Simulation summary

Calculations on Mg$_{2}$PSe [R3m] (at 300 K) with DFT-r2SCAN yield a median mean free path of heat-carrying phonons of 5.2 nm, a median phonon group velocity (heat-carrying modes) of 2.5 km/s and a median lifetime of the phonons responsible for heat conduction of 2.6 ps.
With DFT-r2SCAN, we obtain for HoWB$_{4}$ [Pbam] (at 600 K) a median mean free path of heat-carrying phonons of 90 nm, a median phonon group velocity (heat-carrying modes) of 3.8 km/s and a median lifetime of the phonons responsible for heat conduction of 23 ps.